Simulation summary

formula	space group	functional	result
Fe3O2(BO3)	Pbam	r2SCAN+U shifted to the HSE06 gap	refractive index na at 589 nm 1.38; index of refraction along b at a wavelength of 589 nm 1.90; nc(589 nm) 2.16
triclinic CdCl2I	P-1, #2	r2SCAN+rVV10 shifted to the HSE06 gap	index of refraction at 589 nm along a principal axis tilted 25° from a 1.79; n at 589 nm along the indicatrix axis 10° from the crystallographic c axis 1.83; refractive index for 589 nm light polarised at an angle of 22° to the b-axis 2.43
monoclinic AsBa6NSb2	P2_1/c, #14	r2SCAN+rVV10 shifted to the HSE06 gap	refractive index na at 589 nm 3.45; index of refraction at 589 nm for light polarized perpendicular to the ab-plane 3.51; index of refraction along b at a wavelength of 589 nm 3.75
trigonal KO8P3	P-3, #147	r2SCAN shifted to the HSE06 gap	index of refraction at 589 nm for light polarized perpendicular to the c-axis 1.59; nc(589 nm) 1.62